| Compound | Symmetry | Functional | Remark | Formation enthalpy [eV per atom] |
|---|---|---|---|---|
| HgGaSSe | P-6m2 | DFT (LDA) | doubtful: it includes the strain energy of another functional's geometry | -0.22 |